First-principles data

According to DFT-r2SCAN, CuInZrS3 [P2_1/m, No. 11] has an incompressibility of 40 GPa.
According to DFT-r2SCAN, Sr2Au3In6 [P-62m, No. 189] has an incompressibility of 59 GPa.
At the DFT-r2SCAN level, CrCoP2 [Pmc2_1, No. 26] shows an incompressibility of 163 GPa.
At the r2SCAN+rVV10 level, KAl2Br7 [P21/c] shows an incompressibility of 11 GPa.
According to DFT-r2SCAN, Ti4TaC4 [I4/m, No. 87] has an incompressibility of 227 GPa.
At the DFT-r2SCAN level, La2Ru12P7 [P-6, No. 174] shows an incompressibility of 226 GPa.
At the DFT-r2SCAN level, Ti2Mn2CoRhSi2 [P-4m2] shows an incompressibility of 239 GPa.
At the r2SCAN+rVV10 level, C5H6AgNO3 [P2_1/c, No. 14] shows an incompressibility of 18 GPa.
At the r2SCAN+U level, MoP3O9 [Cc] shows an incompressibility of 50 GPa.
According to DFT-r2SCAN, NbV2W2 [R-3m, No. 166] has an incompressibility of 230 GPa.
According to r2SCAN+rVV10, SbP5 [Cm, No. 8] has an incompressibility of 24 GPa.
According to r2SCAN+rVV10, C12H12Cl2CuN4O10 [P-1, No. 2] has an incompressibility of 17 GPa.
According to DFT-r2SCAN, CaNi5Al7 [Imm2, No. 44] has an incompressibility of 131 GPa.
At the r2SCAN+rVV10 level, BaY5Bi6 [C2/m, No. 12] shows an incompressibility of 53 GPa.
According to r2SCAN+rVV10, Ta2PdSe4S2 [C2/m] has an incompressibility of 41 GPa.
According to DFT-r2SCAN, Y2Ru4Ge3P [P4mm, No. 99] has an incompressibility of 152 GPa.
According to DFT-r2SCAN, CaSc2SiN4 [Cmcm, No. 63] has an incompressibility of 174 GPa.
At the DFT-r2SCAN level, Mg2PtAl [P6_3/mmc, No. 194] shows an incompressibility of 97 GPa.
According to DFT-r2SCAN, BaCu2(PO4)2 [P-1, No. 2] has an incompressibility of 66 GPa.
At the r2SCAN+rVV10 level, La5AlS4 [I4/m] shows an incompressibility of 73 GPa.
According to DFT-r2SCAN, RhSnF6 [P-1] has an incompressibility of 29 GPa.
According to r2SCAN+rVV10, Ba6PdP2 [C2/m, No. 12] has an incompressibility of 14 GPa.
At the r2SCAN+rVV10 level, C11H10N2O [Cc, No. 9] shows an incompressibility of 14 GPa.
According to r2SCAN+rVV10, CsSnSe3 [P-1, No. 2] has an incompressibility of 17 GPa.